First-principles data

| Compound | Space group | System | Theory | Remark | Result |
|---|---|---|---|---|---|
| GeRu2O5 | I41/amd | - | r2SCAN | - | formation energy -1.17 eV per atom |
| AgCu2SbS4 | I-42m | (112)-oriented surface | r2SCAN | - | surface energy 0.35 J/m² |
| manganese vanadium nitride (MnV2N3) | Amm2 | - | PBEsol | - | volume 8.3 Å³ per atom |
| HgC4F6 | P-1 | - | rev-vdW-DF2 | - | formation energy -0.82 eV per atom |
| ScTh3P2O3N | P3m1 | - | r2SCAN | - | density 7.99 g/cm³; energy above competing phases 33 meV/atom; cohesive energy 7.05 eV/atom |
| Hf-Ti-Mn-Zn compound HfTi2Mn8Zn | Cm | (20-1)-oriented surface | r2SCAN | - | surface energy 1.92 J/m² |
| CsPO3 | P-421c | - | r2SCAN0 | - | calculated least direct gap 7.58 eV; density 3.23 g/cm³; energy above competing phases 39 meV/atom |
| manganese oxide (MnO2) | Pbcn | - | r2SCAN | - | shear modulus 149 GPa; Young's modulus 369 GPa |
| HfNb3Fe8 | P3m1 | - | r2SCAN | - | magnetic moment 1.40 μB per atom |
| Cr2GaGe | P21 | - | r2SCAN | - | largest atomic moment 3.07 μB; magnetisation 0.00 T; size of the spin polarisation at Fermi level 0.00 %; lead of parallel spins over the best other order -235 meV per magnetic atom |
| lutetium vanadium oxide (Lu2VO5) | Pnma | - | r2SCAN+U | - | magnetic moment 0.00 μB per atom |
| brown phase BaNd2CuO5 | - | - | HSE06 | 4f levels left out | calculated band gap 3.59 eV |